{"formula": "Zr2Ti2Fe2As3", "sg": "No. 38", "xc": "HSE06 hybrid DFT", "remark": "doubtful: the cell and its end members may not have kept one structure", "energy relative to the composition-weighted average of Ti4Fe2As3 and Zr4Fe2As3 in their Amm2 forms [meV/atom]": 259.4}